DFT results

At the RPBE at r2SCAN's lattice level, H_i in cubic ZnTe (charge state +1, C_3v symmetry) shows a bond length r(H–Te) at the defect centre (64-site cell, one-point Brillouin-zone sampling) of 1.697 Å.